gaseous C2N2⁺, doublet, cation of: cyanogen / ωB97X-D3(BJ) / C-N bond distance 1.184 Å / d(C–C) 1.348 Å
Ta in Im-3m, #229, substitutional vanadium atom / RPBE / solute local moment 0.0 Bohr magnetons / total magnetization change on defect formation 0.0 Bohr magnetons
O-deficient site (V_O) with added F close to the a-HfO2/a-InGa3Zn2O8 interface, 1.4 Å into the a-InGa3Zn2O8 from interface 1 / r2SCAN (remark: one site in one model; includes a wider rearrangement of the stack; a lower structure may be missing; not checked against measurements) / F binding energy relative to interstitial F 5.4 Å into a-InGa3Zn2O8, positive if bound, E_F at the VBM of a-InGa3Zn2O8 -0.91 eV / F dissociation energy to interstitial F 5.4 Å into a-InGa3Zn2O8, E_F at mid-gap of a-InGa3Zn2O8 0.53 eV / fluorine binding energy with respect to interstitial F 5.4 Å into amorphous InGa3Zn2O8 (positive = bound), Fermi level at the conduction-band minimum of amorphous InGa3Zn2O8 0.53 eV
gas-phase ion-pair formation e⁻ + GeH2Me2 → GeH2Me⁺ + CH3⁻ + e⁻ / CCSD(T)//ωB97X-D3(BJ) (remark: not checked against measurements) / thermochemical threshold E_th(0 K) 10.65 eV